- amorphous InGaZnO4 of low density (4.75 g/cm³), O atom (neighbours Ga at 1.96 Å (which has 4 O), Ga at 1.97 Å (4 O), Zn at 2.07 Å (3 O), Zn at 2.07 Å (4 O); 1.94 Å from the defect) at an O vacancy holding one H (charge +1; as H on metal; the missing O was bonded to 1 In, 1 Ga and 1 Zn; nearest metals Zn at 1.8 Å, Ga at 2.2 Å, In at 2.2 Å, Ga at 3.2 Å and Zn at 3.7 Å): HSE06 on r2SCAN geometries (remark: such values missed their lab check; a learned potential made the glass) ¹⁷O QCC (C_Q) -1.93 MHz, EFG asymmetry parameter η 0.56